Calculated properties

Crystal	Theory	Remark	one-step activation enthalpy at 298 K [kJ/mol]
gas-phase reaction Ti(C5Me5)Et3 → Ti(C5Me5)HEt2 + C2H4	r²SCAN-D4//PBE0-D3(BJ)	not checked against measurements	138.3